Simulation summary

With r2SCAN+rVV10, we obtain for dimethylaminosilane (DMAS) adsorbed on a bare Ta(110) slab (coverage 0.81 × 10¹⁴ cm⁻², molecular state) (remark: at best metastable, as a reacted form is lower in r2SCAN+rVV10) a distortion energy of the surface on adsorption of 0.31 eV, an adsorbate contribution to the deformation energy of 2.27 eV, an interaction energy of the strained adsorbate and surface in the distortion/interaction analysis of -5.78 eV and a nonlocal correlation contribution to the adsorption energy (dispersion) of -0.51 eV.
Calculations on SiCl2I adsorption on Si-terminated MnP-type RhSi(011), axes ordered b < a < c with optB88-vdW//rev-vdW-DF2 (remark: the same calculation in rev-vdW-DF2 missed its lab check) yield an E_form using HCl, SiH4, HI and H2 gases as references of -3.86 eV.
Calculations on an O atom (bonded to 3 Ga at 1.86 Å) in amorphous In-Ga-Zn-O (In:Ga:Zn = 1:3:2) (melt-quench model no. 1, without defects) with r2SCAN (remark: such values missed their lab check; a learned potential made the glass) yield an oxygen-17 quadrupolar coupling C_Q of 5.87 MHz and an EFG asymmetry parameter η of 0.09.
Calculations on Ir(CH2CCH2)* on Si-terminated IrSi(011) (setting with b < a < c) with rev-vdW-DF2 yield an adsorbate net charge from Bader charge analysis of -1.32 e, a work function change upon adsorption at one adsorbate per 1.57 nm² of -0.28 eV and a highest unscaled harmonic adsorbate frequency ω_max of 3053 cm^-1.
With r2SCAN, we obtain for fcc iridium(111) electrodes sandwiching roughly 10 Å of melt-quenched W2C (lowest-E of 3 small samples, bottom → top, close-packed rows ∥, leads aligned) (remark: a learned potential made the glass) a mean Bader partial charge of W in the interlayer of 0.85 e and a mean Bader partial charge of C in the interlayer of -1.39 e.
Calculations on interstitial Zn in C (Fd-3m) (neutral, 1e20 defects/cm³) with r2SCAN + T-matrix and Boltzmann transport (remark: this method missed its lab check) yield a 300 K lattice thermal conductivity with phonon MFPs boundary-limited to 20 nm of 56.1 W/m-K, a 300 K lattice thermal conductivity with phonon MFPs boundary-limited to 100 nm of 130 W/m-K and a 300 K lattice thermal conductivity with phonon MFPs boundary-limited to 1000 nm of 217 W/m-K.
Calculations on off-center C on Rh's site in orthorhombic Rh2Si (Pnma, #62) (Rh (4c), 1NN: Si, 2.39 Å) with PBEsol + defect scattering theory (remark: not checked against measurements; a host atom left its site as it relaxed) yield a Tr(Δρ0)/(3c) (c → 0) of 82.7 μΩ cm per at.%.
Calculations on substitutional B on one Al site 5.8 Å below the Al-terminated RuAl(100) surface with r2SCAN+rVV10 on rescaled rev-vdW-DF2 geometries (remark: the same calculation in rev-vdW-DF2 missed its lab check on pure metals) yield an E_form(B_Al) with respect to BH3(g) − 3/2 H2(g) and solid Al of 1.27 eV.
With DD-PBE0, we obtain for interstitial O in amorphous In-Ga oxide (In:Ga = 1:2) (at a site where it rests at charge 0 as a peroxide ion, with O bonded to Ga at 2.00 Å, In at 2.27 Å, and O bonded to Ga at 1.91 Å, Ga at 2.02 Å, Fermi level at the conduction band minimum, against ½O2) (remark: a learned potential made the glass; not checked against measurements, and a related check on crystals missed; one site in one model) a ΔEf (charge 0) of 1.29 eV and a ΔEf (charge -2) of -1.93 eV.
With HSE06, we obtain for interstitial O in β-Ga2O3 (C2/m) (charge -1, spin 1/2, about Ci symmetry, nucleus: Ga with 4 O at 1.81 to 1.86 Å, 6.06 Å from the atom with the most spin, mean of 2 alike) (remark: this charge is never the stable one; the isotropic part lacks core polarization) an isotropic hyperfine parameter a(⁶⁹Ga) of 4.48 MHz and a dipolar hyperfine coupling T(⁶⁹Ga) (A∥ = A_iso + 2T) of 0.53 MHz.
Calculations on an N(Si)2 dangling-bond defect near the Si(001)/Si3N4 interface (a-Si3N4 side of interface 2, d = 0.1 Å) with HSE06 (remark: one site in one model) yield a net spin polarization N↑ − N↓ in charge state +1 of 0.00 μ_B, a shortest bond distance from the N atom, to a neighboring N, charge state +1 of 1.508 Å and an intrinsic atomic orbital (IAO) partial charge of N in charge state +1 of -0.72 e.
Calculations on the gas-phase dissociative electron attachment e⁻ + Ga(tBu) → Ga + tBu⁻ with PBE0-D3(BJ)//ωB97X-D3(BJ) (remark: not checked against measurements) yield a thermochemical onset at 0 K of 2.28 eV.
Calculations on the reaction MoO2Cl2 → MoOCl2* + O* at a full inhibitor layer of methanesulfonic acid (bound by MeSO3H → CH3SO3* + ½ H2; 5.9 per nm²) on bare Mo(110) (1.54 nm² cell, gas at 10 Pa) with transition-state theory on r2SCAN+rVV10 (remark: not checked against measurements; an inhibitor lifts off the surface, over an unknown barrier; from a constrained structure, not a true saddle; includes a rearrangement of the surface; the inhibitors move aside, over an unknown barrier; the top may be a constrained point on the way into the layer; with estimated vibrations) yield an Ea(from adsorbed state, 400 °C) in the Arrhenius rate law of 1.34 eV, a base-10 logarithm of the Arrhenius A factor for reaction from the adsorbed precursor state in s⁻¹ at 400 °C of 13.6, a log10 k_fwd (k_fwd in s⁻¹, adsorbed reactant) at 400 °C of 3.5, a log10 of the reverse rate constant in s⁻¹ at 400 °C of 2.8 and a log10 of the site-normalized forward reaction rate in s⁻¹ at 400 °C, treating the reaction as irreversible of -4.1.
Calculations on a free-standing (110)-cut membrane of rutile-structured GeO2 (P42/mnm) comprising 3 cationic layers (nothing adsorbed on either face) with r2SCAN+rVV10 (remark: not checked against measurements; the k-mesh can miss a band edge) yield an ionisation potential averaged over the two faces of 8.01 eV, a mean electron affinity of the two faces of 6.02 eV and a calculated Eg (counting any surface states) of 1.99 eV.
With r2SCAN+rVV10, we obtain for a single W adatom on 1 ML pseudomorphic Ir/Ru(0001) (remark: the added element's arrangement is assumed) a minimum adatom–Ir distance at the TS of the lowest-barrier hop of 2.29 Å, an adatom height at the transition state of the easiest hop, relative to the clean surface's outermost atom of 1.75 Å, a Bader charge at the saddle point for the most favorable hop of 0.81 e and an abs(μ_spin) on the adatom (Hirshfeld, easiest-hop saddle) of 0.00 μ_B.
Calculations on cyclo[C(CH2CH3)CH2CH2CH2CH2] adsorbed on Ni/Si-terminated NiSi(010) (axes b < a < c) with rev-vdW-DF2 yield a nearest surface Si distance from adsorbate C of 1.96 Å and a d_max(C-C) within the adsorbate of 1.57 Å.
Calculations on an H that isn't a hydroxyl's at an O vacancy holding one H (charge 0; with one electron trapped on metals) in amorphous InGaZnO4 (cooled at 270 K/ps) with r2SCAN (remark: not checked against measurements; a learned potential made the glass; such forms are almost never the stable ones; some sites may ionize in a larger cell; some sites aren't minima in HSE06) yield an average isotropic ¹H hyperfine coupling constant over 11 sites of 32 MHz, a minimum isotropic ¹H HFCC across 11 sites of 5 MHz, a max. a_iso(¹H) over 11 sites of 138 MHz and a spread (1 s.d.) of the isotropic hyperfine constant a_iso of ¹H among 11 sites of 39 MHz.
Calculations on OH⁻ formation from gaseous MgF(OH) by electron-induced ion-pair dissociation, leaving MgF⁺ with B2GP-PLYP-D3(BJ)//ωB97X-D3(BJ) (remark: not checked against measurements) yield a thermochemical onset at 0 K of 10.75 eV.
With rev-vdW-DF2//r2SCAN+rVV10, we obtain for the reaction OMe* → O* + CH3* (ligand's decomposition on a metal; following MeOH → OMe* + H) on Rh(111) clean surface (cell cross-section 0.99 nm² parallel to the surface) (remark: its electronic state is in doubt; r2SCAN+rVV10's magnetism here may be an artefact) an energy barrier of 1.37 eV and an Ea,rev of 1.33 eV.
Calculations on the gas-phase ion-pair formation e⁻ + Mo(CO)(PMe3) → Mo(PMe3)⁻ + CO⁺ + e⁻ with r2SCAN-D4//ωB97X-D3(BJ) (remark: not checked against measurements) yield a thermochemical onset at 0 K of 15.65 eV.
Calculations on the gas-phase reaction e + Pt(CO)3 → CO⁺ + Pt(CO)2 + 2e with B2GP-PLYP-D3(BJ)//ωB97X-D3(BJ) (remark: not checked against measurements) yield a thermochemical onset at 0 K of 15.01 eV.
With LAK on r2SCAN geometries, we obtain for Si3Ge (P-4m2) with P on 6.25% of the Ge sites (7.5×10²⁰ cm⁻³) (ordered alloy, periodic array of neutral dopants, at the undoped r2SCAN lattice, no spin-orbit coupling) (remark: not checked against measurements; the sampled k-points may miss some valleys) a Fermi level relative to the conduction band minimum of the undoped host at the same electron concentration with a jellium background of 0.359 eV.
With a mean-field microkinetic model on rev-vdW-DF2 (worse than guessing on published processes), we obtain for thermal ALD of MoSi2 on Si-terminated tetragonal MoSi2(112) using Mo(PF3)6, SiCl4 and H2 in sequence (doses: 10 Pa for 2 s then 100 Pa for 10 s then 100 Pa for 10 s, with 5 s purges) (remark: this model missed its lab check; no growth of MoSi2; that may be false, as this functional puts deposition too far uphill) a net Mo atom uptake per ALD cycle at 400 °C of 0.00 atoms/nm² and a net Si atom uptake per ALD cycle at 400 °C of 0.00 atoms/nm².
With PBEsol ΔSCF on r2SCAN+rVV10 geometries, we obtain for an N atom (in C6H19AlN3; bonded to 2 C and Al; accepting an H bond from O) of reacted Al(NMe2)3 (turned into C6H19AlN3 (with H from the slab, on Al and O)) on amorphous Al2O3 with 7.2 OH per nm² (coverage 0.90 per nm²) (remark: not checked against measurements; one small patch, and a learned potential made the glass; the surface is metastable, as it has a lower form; other products may be lower) a N 1s core-electron binding energy shift (ΔCEBE) from N bonded to 2 C and Al in an isolated Al(NMe2)3 molecule of -0.12 eV.